| Formula | System | Functional | Remark | Result |
|---|---|---|---|---|
| amorphous Ga-Zn oxide (Ga:Zn = 5:1) | Ga atom (bonded to 4 O; 2.64 Å from the defect) at an O vacancy (charge +2; the missing O was bonded to 3 Ga and 1 Zn; nearest metals Zn at 2.3 Å, Ga at 2.4 Å, Ga at 2.5 Å, Ga at 2.6 Å and Ga at 3.2 Å) | DFT-r2SCAN | such values missed their lab check; a learned potential made the glass; includes a lasting rearrangement of the glass | ⁷¹Ga C_Q 26.2 MHz; quadrupole asymmetry parameter η 0.17 |
| amorphous In-Ga-Zn oxide (In:Ga:Zn = 1:4:1) | Ga atom (bonded to 5 O at 1.88 to 2.04 Å), defect-free, quenched sample 3 | DFT-r2SCAN | such values missed their lab check; a learned potential made the glass | ⁷¹Ga C_Q -14.0 MHz; quadrupole asymmetry parameter η 0.75 |
| amorphous InGaO_x (In/Ga = 1/2) | Ga atom (bonded to 4 O; 2.98 Å from the defect) at an O vacancy holding one H (charge +1; as H on metal; the missing O was bonded to 2 In and 1 Ga; nearest metals Ga at 1.9 Å, In at 2.7 Å, Ga at 3.0 Å, Ga at 3.2 Å and In at 3.2 Å) | DFT-r2SCAN | such values missed their lab check; a learned potential made the glass | ⁷¹Ga C_Q 23.8 MHz; quadrupole asymmetry parameter η 0.45 |
| a-Ga2O3 | Ga atom (bonded to 4 O at 1.82 to 1.90 Å), quenched sample no. 5, free of defects | HSE06 on r2SCAN geometries | such values missed their lab check; a learned potential made the glass | ⁷¹Ga C_Q 11.2 MHz |
| amorphous GaZnO_x (Ga/Zn = 2/1) | Ga atom (bonded to 4 O; 3.75 Å from the defect) at an O vacancy (charge +2; the missing O was bonded to 2 Ga and 1 Zn; nearest metals Zn at 2.2 Å, Ga at 2.7 Å, Ga at 3.3 Å, Ga at 3.5 Å and Zn at 3.5 Å) | LAK on r2SCAN geometries | such values missed their lab check; a learned potential made the glass | ⁷¹Ga C_Q -13.6 MHz |
| amorphous InGaO_x (In/Ga = 1/5) | Ga atom (bonded to 4 O; 3.19 Å from the defect) at an O vacancy with one H 2.8 Å away (charge -1; as H on metal; the missing O was bonded to 3 Ga; the metals nearest to the vacant site are Ga at 1.5 Å, Ga at 1.7 Å, Ga at 2.2 Å, Ga at 3.2 Å and Ga at 3.3 Å) | HSE06 on r2SCAN geometries | such values missed their lab check; a learned potential made the glass; metals trap two of the electrons, and in HSE06 such forms are almost never as stable as charge +1 | ⁷¹Ga C_Q -16.6 MHz |